Crystal & System & Functional & Remark & Result \\
\hline
Sb-doped Si3Ge (P-4m2, 0.694% of Si sites substituted, 2.5×10²⁰ cm⁻³) & ordered alloy, periodic array of neutral dopants, site beside 2 Si and 2 Ge, at the undoped r2SCAN lattice, site symmetry mm2 & DFT (r2SCAN) & not checked against measurements; another form is close in energy, and other methods may prefer it & average distance from Sb to its nearest neighbors 2.588 Å; shortest nearest-neighbour bond length at the antimony atom 2.567 Å; longest first-neighbour distance around the antimony atom 2.608 Å; displacement Δr of Sb relative to the host lattice site 0.01 Å; average bond length of the replaced host atom before doping 2.379 Å \\
SiGe (F-43m) with a substitutional antimony concentration of 1.5×10²¹ cm⁻³ (6.25% of the silicon sublattice) & ordered alloy, periodic array of neutral dopants, at the undoped r2SCAN lattice, site symmetry -43m & DFT (r2SCAN) & not checked against measurements & average distance from Sb to its nearest neighbors 2.614 Å; displacement Δr of Sb relative to the host lattice site 0.00 Å; average bond length of the replaced host atom before doping 2.402 Å \\
SnO2 (P42/mnm) heavily doped with Sb to 1.1×10²¹ cm⁻³ (4.17% substitution of Sn) & periodic array of neutral dopants, at the undoped r2SCAN lattice, site symmetry mmm & DFT (r2SCAN) & not checked against measurements & average distance from Sb to its nearest neighbors 2.008 Å; shortest nearest-neighbour bond length at the antimony atom 2.005 Å; longest first-neighbour distance around the antimony atom 2.010 Å; displacement Δr of Sb relative to the host lattice site 0.00 Å; average bond length of the replaced host atom before doping 2.064 Å \\
4H polytype of SiC (P6₃mc) in which antimony occupies 1.56% of the silicon sites (7.6×10²⁰ dopants per cm³) & periodic array of neutral dopants, site beside 4 C (hexagonal), at the undoped r2SCAN lattice, site symmetry 3m & DFT (r2SCAN) & not checked against measurements; another form is close in energy, and other methods may prefer it & average distance from Sb to its nearest neighbors 2.064 Å; shortest nearest-neighbour bond length at the antimony atom 2.062 Å; longest first-neighbour distance around the antimony atom 2.070 Å; displacement Δr of Sb relative to the host lattice site 0.00 Å; average bond length of the replaced host atom before doping 1.888 Å; mean linear strain ε_lin if the fixed-cell constraint were released 0.240 % \\
P63mc 4H-SiC with 2.78% Sb occupancy of the Si sublattice (1.3×10²¹ cm⁻³) & periodic array of neutral dopants, site beside 4 C (quasi-cubic), at the undoped r2SCAN lattice, site symmetry 3m & DFT (r2SCAN) & not checked against measurements; another form is close in energy, and other methods may prefer it & average distance from Sb to its nearest neighbors 2.056 Å; shortest nearest-neighbour bond length at the antimony atom 2.054 Å; longest first-neighbour distance around the antimony atom 2.062 Å; displacement Δr of Sb relative to the host lattice site 0.01 Å; average bond length of the replaced host atom before doping 1.885 Å; mean linear strain ε_lin if the fixed-cell constraint were released 0.435 % \\
Si (Fd-3m) with Sb on 0.463% of the Si sites (2.3×10²⁰ cm⁻³) & periodic array of neutral dopants, at the undoped r2SCAN lattice, site symmetry -43m & DFT (r2SCAN) & not checked against measurements & average distance from Sb to its nearest neighbors 2.564 Å; displacement Δr of Sb relative to the host lattice site 0.00 Å; average bond length of the replaced host atom before doping 2.357 Å \\
cubic SiC (3C, F-43m) with 3.12% of the silicon atoms replaced by antimony (1.5×10²¹ cm⁻³) & periodic array of neutral dopants, at the undoped r2SCAN lattice, site symmetry -43m & DFT (r2SCAN) & not checked against measurements & average distance from Sb to its nearest neighbors 2.060 Å; displacement Δr of Sb relative to the host lattice site 0.00 Å; average bond length of the replaced host atom before doping 1.887 Å \\
InGaZnO4 (R3m) containing 3.1×10²¹ cm⁻³ of Sb_In defects (25% of In sites) & crystal with Ga and Zn in separate layers, periodic array of neutral dopants, at the undoped r2SCAN lattice, site symmetry 3m & DFT (r2SCAN) & not checked against measurements & average distance from Sb to its nearest neighbors 2.262 Å; shortest nearest-neighbour bond length at the antimony atom 2.249 Å; longest first-neighbour distance around the antimony atom 2.275 Å; displacement Δr of Sb relative to the host lattice site 0.06 Å; average bond length of the replaced host atom before doping 2.188 Å \\
InGaZnO4 (R3m) containing 1.4×10²¹ cm⁻³ of Sb_In defects (11.1% of In sites) & crystal with Ga and Zn in separate layers, periodic array of neutral dopants, at the undoped r2SCAN lattice, site symmetry m & DFT (r2SCAN) & not checked against measurements; the cell's shape limits the site symmetry & average distance from Sb to its nearest neighbors 2.255 Å; shortest nearest-neighbour bond length at the antimony atom 2.214 Å; longest first-neighbour distance around the antimony atom 2.295 Å; displacement Δr of Sb relative to the host lattice site 0.12 Å; average bond length of the replaced host atom before doping 2.188 Å \\